DFT results

BaAuP (P6₃/mmc) was studied in r2SCAN+rVV10, where its Ba 5p electron count per atom (filled states) equals 6.0, its occupied Ba 5p band center relative to the Fermi level equals -13.90 eV, its Au 5d electron count per atom (filled states) equals 9.7, its occupied Au 5d band center relative to the Fermi level equals -5.24 eV, its P 3p electron count per atom (filled states) equals 4.5 and its occupied P 3p band center relative to the Fermi level equals -3.13 eV.

Within DFT-r2SCAN, CaAgGa (C2/m) is found to have a Ca-site V_zz of 0.58 ×10²¹ V/m², a Ca quadrupolar asymmetry parameter η_Q of 0.49, a Ca quadrupolar coupling constant C_Q (absolute value) of 0.572 MHz, a highest ν_NQR(Ca) of 0.120 MHz, an Ag-site V_zz of -6.54 ×10²¹ V/m² and an Ag quadrupolar asymmetry parameter η_Q of 0.46.